Y-doped polar orthorhombic HfO<sub>2</sub> (Pca2₁) with Y on 6.25% of cation sites and charge-compensating vacancies on 1.56% of O sites, on a (001) polar-phase template at +2% epitaxial strain, in its own energetically favored orientation, one Hf<sub>30</sub>Y<sub>2</sub>O<sub>63</sub> quasirandom configuration by HSE06 on r2SCAN+rVV10 geometries (remark: not checked against measurements) -> film energy relative to the polar orthorhombic phase (Pca2_1) film -12.2 meV per formula unit
Ge(100)-(2×1)-H with singly H-terminated dimer atoms, reaction Ge-H* + SiH3(NiPr2) → Ge-NiPr2* + SiH4 (ligand's swap with surface hydrogen), 1.28 nm² surface cell by r2SCAN+rVV10 (remark: not checked against measurements) -> binding energy before reaction (negative if bound) -0.48 eV, ΔE<sub>rxn</sub> from the separated reactants to the separated products 0.50 eV, E<sub>rxn</sub> at the most stable site found (separated products vs. separated reactants) 0.12 eV, energy of the adsorbed products relative to the separated reactants, before desorption 0.25 eV, E<sub>des</sub> of the gaseous product 0.25 eV
H-saturated 3C-SiC(001) (2×1) surface, neutral S atom on C's site, 1.52 nm² surface cell by r2SCAN+rVV10 -> mean distance from S in the second atomic layer to its bonded host neighbours 2.18 Å, mean S–host bond length in the fourth atomic layer (between the dimer rows) 2.23 Å, mean bond length of S to its host neighbors in the fourth layer below a dimer row 2.20 Å, d<sub>avg</sub> of the S–host bonds with S in atomic layer 6 2.21 Å, mean length of the S atom's bonds to the host (in the eighth atomic layer) 2.21 Å
amorphous 3:2:1 indium-gallium-zinc oxide, O atom (bonded to 2 In and 1 Ga; 2.46 Å from the defect) at an O vacancy holding one H (charge -1; as H on metal; the missing O was bonded to 3 In; nearest metals In at 1.9 Å, In at 2.0 Å, In at 2.4 Å, In at 3.0 Å and Ga at 3.5 Å) by LAK on r2SCAN geometries (remark: such values missed their lab check; a learned potential made the glass; metals trap two of the electrons, and in HSE06 such forms are almost never as stable as charge +1) -> ¹⁷O NMR quadrupolar coupling parameter C_Q 5.52 MHz
Si0.5Ge0.5(100)-(2×1), with one H on each dimer atom, after adsorbing 4.9 HCl per nm², 1.23 nm² cell by r2SCAN+rVV10 (remark: a rebuilt layer, which a real surface needn't reach; one random arrangement of the alloy) -> back bonds broken per computational cell 7
amorphous In-Ga-Zn oxide (In:Ga:Zn = 1:3:2), O atom (bonded to 1 In, 1 Ga and 2 Zn; 2.93 Å from the defect) at an O vacancy holding two H (charge 0; as two H on metals; the missing O was bonded to 2 Ga and 2 Zn; nearest metals Zn at 1.9 Å, Ga at 2.0 Å, Ga at 2.1 Å, Zn at 2.4 Å and Zn at 3.4 Å) by HSE06 on r2SCAN geometries (remark: such values missed their lab check; a learned potential made the glass) -> ¹⁷O NMR quadrupolar coupling parameter C_Q 4.24 MHz
bare tetragonal SrTiO3(001), TiO2-ended, ordered monolayer of the phosphonic acid C18H39O3P (R-PO(OH)2 → RPO3H* + H*, R = octadecyl, H* on a surface anion), Γ = 2.2 molecules nm⁻², 2/cell by rev-vdW-DF2 (remark: this kind of calculation missed its lab check) -> SAM thickness (uncoated surface's top atom to molecules' top atom, H atoms excluded) 12.6 Å
anatase TiO<sub>2</sub> co-doped with 1 Bi substituting for Ti and 1 interstitial H per 16 formula units, lowest-energy arrangement found, σ = 0, space group Pm, anatase reference axes with a ≤ b, monodomain at 0 K, constant strain by DFT (PBEsol) (remark: the same calculation in r2SCAN+rVV10 missed its lab check) -> relative permittivity ε<sub>r</sub> in the b direction from the D–E chord between ±1 MV/cm 59.5, induced dipole moment per unit volume along b in a 1 MV/cm field 5.18 μC/cm², volumetric capacitive energy density at 1 MV cm⁻¹ along b 2.55 J/cm³
amorphous In-Ga oxide (In:Ga = 3:1), O atom (bonded to 3 In and 1 Ga at 1.88 to 2.28 Å), defect-free, quenched sample 6 by HSE06 on r2SCAN geometries (remark: such values missed their lab check; a learned potential made the glass) -> ¹⁷O NMR quadrupolar coupling parameter C_Q -3.44 MHz
hydroxylated α-Al2O3(1-102), with 4.1 terminal OH and 4.1 bridging OH per nm², band of the O-H stretch of hydrogen-bonded OH bonded to three Al (the 2nd highest in wavenumber of 3 such; one mode per cell) at the reacting site after the step O-H* + SiMe3(NMe2) → O-SiMe3* + HNMe2, 1.2 nm² cell by DFT (PBEsol) (remark: not checked against measurements; the product may have lower forms) -> per-cell infrared absorption intensity for light polarized normal to the surface 110 km/mol
reaction Ni(tmeda)Cl2* → Ni(CH3N(CH2)CH2CH2N(CH3)CH3)Cl2* + H* on Ni/Si-terminated NiSi(111) precovered with 2.6 H per nm², 1.54 nm² cell, tmeda: tetramethylethylenediamine by harmonic transition-state theory on optB88-vdW//rev-vdW-DF2 (remark: the same calculation in rev-vdW-DF2 missed its lab check on clean surfaces' barriers; an adsorbed state may be short-lived; only an estimate, as no saddle converged; may be too fast, as any rise to the separated fragments isn't counted) -> log10 of the forward rate coefficient in s⁻¹ at 200 °C -10.8, log10 of the forward rate coefficient in s⁻¹ at 300 °C -6.5, log10 of the forward rate coefficient in s⁻¹ at 400 °C -3.5
amorphous Ga-Zn oxide (Ga:Zn = 2:1), O atom (bonded to 3 Ga; 2.70 Å from the defect) at interstitial H (charge -1; as H on metal; nearest metals Ga at 1.6 Å, Zn at 1.8 Å, Ga at 3.0 Å, Ga at 3.1 Å and Ga at 3.2 Å) by LAK on r2SCAN geometries (remark: such values missed their lab check; a learned potential made the glass; usually not the lowest form at this charge; includes a lasting rearrangement of the glass) -> ¹⁷O NMR quadrupolar coupling parameter C_Q 6.46 MHz
gaseous SiF(SH), name: fluoro(sulfanyl)silicon by binary-encounter-Bethe (BEB) theory on G0W0 levels//ωB97X-D3(BJ) (remark: not checked against measurements) -> σ<sub>ion</sub> (total, electron impact, 70 eV) 8.31 Å², σ<sub>ion</sub> (total, electron impact, 100 eV) 7.97 Å², σ<sub>ion</sub> (total, electron impact, 200 eV) 6.24 Å², σ<sub>ion</sub> (total, electron impact, 500 eV) 3.64 Å², σ<sub>ion</sub> (total, electron impact, 1000 eV) 2.20 Å²
amorphous indium zinc oxide with an atomic In:Zn ratio of 1:2, O atom (bonded to 2 In and 1 Zn at 1.97 to 2.07 Å), sample 3, generated by quenching, no defect introduced by HSE06 on r2SCAN geometries (remark: such values missed their lab check; a learned potential made the glass) -> ¹⁷O NMR quadrupolar coupling parameter C_Q 2.05 MHz
F diffusion in Cu (bulk) by DFT (PBEsol) (remark: the same calculation in r2SCAN missed its lab check) -> E<sub>a</sub> (diffusion, incl. any defect formation) 1.21 eV
amorphous InGaZnO4 (cooled at 3 K/ps), Ga atom (bonded to 4 O; 3.22 Å from the defect) at interstitial H (charge -1; as H on metal; nearest metals Zn at 1.6 Å, Ga at 1.7 Å, Zn at 3.0 Å, Ga at 3.2 Å and In at 3.3 Å) by HSE06 on r2SCAN geometries (remark: such values missed their lab check; a learned potential made the glass; usually not the lowest form at this charge) -> ⁷¹Ga quadrupolar coupling constant C_Q -20.6 MHz
4H-silicon carbide (P6<sub>3</sub>mc, no. 186), silicon-site vacancy adjacent to vanadium substituting for silicon, 4H polytype, charge -1, spin 1, on the hexagonal site of Si and the quasi-cubic site of Si, about Cs symmetry, nucleus: Si with 4 C at 1.84 to 1.90 Å, 1.84 Å from the atom with the most spin, mean of 2 alike by r2SCAN on HSE06 geometries (remark: the isotropic part lacks core polarization) -> isotropic part of the ²⁹Si hyperfine tensor 12.5 MHz, b(²⁹Si) (A∥ = a + 2b) -0.40 MHz
amorphous 5:1:6 indium-gallium-zinc oxide, Zn atom (bonded to 4 O; 3.32 Å from the defect) (the higher in coupling of 2 such) at an O vacancy holding one H (charge -1; as H on metal; the missing O was bonded to 2 In and 1 Ga; nearest metals Ga at 1.6 Å, In at 1.7 Å, In at 2.4 Å, Zn at 3.3 Å and Zn at 3.7 Å) by r2SCAN meta-GGA (remark: such values missed their lab check; a learned potential made the glass; it may ionize in a larger cell; metals trap two of the electrons, and in HSE06 such forms are almost never as stable as charge +1) -> ⁶⁷Zn quadrupole coupling constant (C_Q) 29.4 MHz, electric-field-gradient (EFG) asymmetry η 0.24
planar-constrained hexagonal h-AlN with 12.5% of the cations replaced by In and 12.5% by Y, zero pressure, one Al<sub>36</sub>In<sub>6</sub>Y<sub>6</sub>N<sub>48</sub> SQS by DFT-LDA (remark: not checked against measurements) -> a-axis length 3.414 Å, unit-cell dimension along the c axis 4.356 Å
rock salt-type ZnO:Na,In (4.17% Na, 4.17% In, relative to all cations), zero pressure, one Zn<sub>44</sub>Na<sub>2</sub>In<sub>2</sub>O<sub>48</sub> SQS by r2SCAN+rVV10 -> mean Bader net atomic charge on zinc 1.33 e, mean Bader net atomic charge on indium 1.92 e, mean Bader net atomic charge on sodium 0.85 e, mean Bader net atomic charge on oxygen -1.34 e
4H-SiC (P63mc) with Tl on 2.78% of the Si sites (1.3×10²¹ cm⁻³), periodic array of neutral dopants, site beside 4 C (hexagonal), at the undoped r2SCAN lattice, site symmetry 3m, no spin-orbit coupling by LAK on r2SCAN geometries (remark: not checked against measurements; another form is close in energy, and other methods may prefer it; the valence band edge is ill-defined) -> doping-induced valence-band-edge shift ΔE<sub>v</sub> for the lowest split component (majority spin) -0.250 eV, spectral weight, lowest split VBM level (majority spin) 49 %, doping-induced shift of the second-lowest level of the split valence band edge (majority spin) 0.266 eV, spectral weight of the next-to-lowest majority-spin level formed by the splitting of the top of the valence band 46 %
layered perovskite Sr<sub>4</sub>Ti<sub>3</sub>O<sub>10</sub> (Ruddlesden-Popper type) with Ba occupying 1 of the Sr sites in every 2 formula units, stress-free, space group Amm2, the ideal Ruddlesden-Popper cell's axes a ≤ b, single domain at 0 K and fixed strain by r2SCAN+rVV10 with PBEsol's Born charges and ε∞ (remark: this method missed its lab check; a very soft mode makes the permittivity uncertain along one axis; functionals disagree over twofold along one direction) -> average total (electronic + ionic) dielectric constant 332, static dielectric constant ε<sub>0</sub> in the a direction 478, static permittivity ε<sub>b</sub> 478, static permittivity parallel to the c axis 39.4
Cr on W's site in free-standing monolayer 2H-WTe2 by rev-vdW-DF2 -> stable defect charge q (E<sub>F</sub> = midgap) 0.00 e
amorphous indium gallium oxide with an atomic In:Ga ratio of 1:2, O atom (bonded to 1 In and 2 Ga; 2.95 Å from the defect) at an O vacancy holding one H (charge +1; as H on metal; the missing O was bonded to 1 In and 3 Ga; nearest metals Ga at 1.9 Å, Ga at 1.9 Å, Ga at 2.4 Å, In at 2.7 Å and Ga at 3.2 Å) by LAK on r2SCAN geometries (remark: such values missed their lab check; a learned potential made the glass) -> ¹⁷O NMR quadrupolar coupling parameter C_Q 5.17 MHz